Calculated properties

crystal	system	functional	remark	result
C vacancy with N in place of Si beside it near the interface of SiO2 on the polar faces of 4H-SiC	interface 1 (SiO2 on the silicon face, (0001), of 4H-SiC), 3.8 Å into the 4H-SiC	HSE	one site in one model; the defect moves or rebonds away from this site	net spin polarization N↑ − N↓ in charge state -2 1 μB; Hirshfeld spin moment of the C atom carrying the most spin, charge state -2 0.53 μB
amorphous Ga-Zn-O with Ga:Zn = 1:5	O atom (bonded to 4 Zn at 1.90 to 2.06 Å), non-defective cell, melt-quench realization 1	HSE06 on r2SCAN geometries	such values missed their lab check; a learned potential made the glass; the sign means little, as η is near 1	¹⁷O quadrupolar coupling constant C_Q 0.51 MHz
pair of neutral Sn and Xe atoms in vacuum	lowest state identified, spin-unrestricted SCF	scalar-relativistic r2SCAN	spin-contaminated, so the true ground state's may differ	net number of unpaired electrons at 0.6 Å 2; net number of unpaired electrons at 0.8 Å 2
amorphous SiO2 of ordinary density, built by bond switching	reaction Si-O + H2O → Si-OH + H-O of one molecule with one Si-O bond, at one 1.61 Å bond picked as typical, with the attacked Si bonded to 4 O, and the leaving O to 2 Si at an angle of 166° to the bond	transition-state theory on r2SCAN+rVV10	not checked against measurements; the glass is a bond-switching model; the highest of 2 saddles; rough, as the saddle's unstable mode wasn't resolved; the attacked bond doesn't fully break; a higher saddle may lie on the way; no tunnelling or back reaction	log10 of the pre-exponential factor in s⁻¹ at 900 °C, including the zero-point contribution 10.6